* the MnP-type NiSi(010) / about 5 Å of melt-quenched TaN / MnP-type NiSi(010) junction, the lowest in energy of 3 small samples, listed from the bottom up, close-packed rows parallel: DFT-r2SCAN (remark: a learned potential made the glass; the film has reacted with the leads) mean net Bader charge on interlayer Ta 1.80 e, mean net Bader charge on interlayer N -1.70 e
* CsCl-type RuAl(110) / about 10 Å of melt-quenched Ta2N / CsCl-type RuAl(110) junction, lowest-E of 3 small models, layers in order from the bottom up, parallel close-packed rows: DFT-r2SCAN (remark: a learned potential made the glass; the film has at least partly crystallized) mean net Bader charge on interlayer Ta 1.00 e, mean net Bader charge on interlayer N -1.77 e